Simulation summary

Calculations on Ni1 Pd2 Pt1 Si4 (Pm) (+2.25% shear, axes [001] and [010]) with SevenNet-0 (machine-learned potential) yield an energy relative to the unstrained cell of 0.953 meV/atom and a shear stress of 0.933 GPa.

Calculations on 3R-molybdenum disulphide (uniaxial strain ε = +2.4% along [11-20]) with PBE+D3(BJ) yield an energy relative to the unstrained cell of 5.997 meV/atom and a uniaxial stress, positive in tension of 4.692 GPa.

With MACE-MPA-0 (machine-learned potential), we obtain for Hf2 In1 Li1 O6 (R3) (uniaxial strain ε = -1% along [0001]) an energy relative to the unstrained cell of 0.585 meV/atom and a uniaxial stress, positive in tension of -1.495 GPa.

Calculations on Ga2 In2 Se3 Te1 (P3m1) (+1.5% shear, axes [1-100] and [0001]) with SevenNet-0+D3(BJ) (machine-learned potential) yield an energy relative to the unstrained cell of 0.127 meV/atom and a shear stress of 0.096 GPa.